DFT results

formula	symmetry	case	method	lowest optical phonon at the zone centre (negative if imaginary) [cm⁻¹]
wurtzite Si0.5Ge0.5	P63mc, hexagonal	+2.4% shear deformation between [11-20] and [0001]	PET-OMat-S (machine-learned potential)	72.94